[r2SCAN+rVV10] Bi12GaO20 (space group I23): E_f = -1.38 eV/atom
[r2SCAN] Sc3Se2S2 (space group Cmmm, orthorhombic): E_f = -2.09 eV/atom
[r2SCAN] Ag2CoO5 (space group C2/c): E_f = -0.26 eV/atom
[r2SCAN+rVV10] tetragonal lanthanum orthovanadate: E_f = -3.33 eV/atom
[r2SCANh] GaHf3N2 (space group P63/mmc): E_f = -1.44 eV/atom
[r2SCAN] MgVO3 (space group Cmcm, orthorhombic): E_f = -2.83 eV/atom
[HSE06] Tb2SnTe (space group I41/amd, tetragonal): E_f = -1.26 eV/atom
[r2SCAN] PrCoGe (space group P4/nmm), no spin: E_f = -0.53 eV/atom
[r2SCAN] Ca2Mg2Al15 (space group R-3m, rhombohedral): E_f = -0.10 eV/atom
[HSE06] thallium antimony ditelluride (space group R-3m, rhombohedral): E_f = -0.24 eV/atom
[rev-vdW-DF2] YTe3 (space group Cmcm): E_f = -0.96 eV/atom
[r2SCAN] YHf2N3 (space group C2/m, monoclinic): E_f = -1.93 eV/atom
[r2SCAN] Ca2Rh3Zn (space group R-3m, rhombohedral): E_f = -0.50 eV/atom
[r2SCAN+U] CoIn7V8O28 (space group P1, triclinic): E_f = -2.17 eV/atom
[r2SCAN] CaRh2B2 (space group I4/mmm, tetragonal): E_f = -0.63 eV/atom
[r2SCAN] Sr2Ti3O8 (space group C2/m, monoclinic): E_f = -3.39 eV/atom
[r2SCAN+rVV10] Sc2Hf3Ge4 (space group Pnma, orthorhombic): E_f = -0.85 eV/atom
[r2SCAN+rVV10] RbRu2S2 (space group I4/mmm, tetragonal): E_f = -0.68 eV/atom
[r2SCAN+U] Na2NiSiO4 (space group Pc, monoclinic): E_f = -2.21 eV/atom
[r2SCAN] PdAu4 (space group R-3m, rhombohedral): E_f = -0.04 eV/atom
[r2SCAN] Ti11OsB24 (space group R-3m): E_f = -0.99 eV/atom
[PBEsol] vanadium digermanide (space group P6222, hexagonal): E_f = -0.27 eV/atom
[r2SCAN] Sc3CoC4 (space group Immm, orthorhombic): E_f = -0.54 eV/atom
[r2SCAN] Hf2Sn (space group P63/mmc, hexagonal): E_f = -0.32 eV/atom
[r2SCAN+rVV10] NaInSn2 (space group P212121, orthorhombic): E_f = -0.21 eV/atom
[r2SCAN] Ca4Zn3Si (space group Pmm2, orthorhombic): E_f = -0.34 eV/atom
[r2SCAN] CuGa2AsSe2 (space group I-4m2): E_f = -0.52 eV/atom
[r2SCAN] La4Ir6O19 (space group I23, cubic), ISPIN = 1: E_f = -1.89 eV/atom
[r2SCAN] Ni2RhB (space group Pnma): E_f = -0.24 eV/atom
[r2SCAN] LaMoO4 (space group P21/c, monoclinic): E_f = -2.84 eV/atom
[r2SCAN] Zr2O (space group Pn-3m, cubic), ISPIN = 1: E_f = -1.73 eV/atom
[HSE06+D3] PtGeSe (space group Pca21, orthorhombic): E_f = -0.70 eV/atom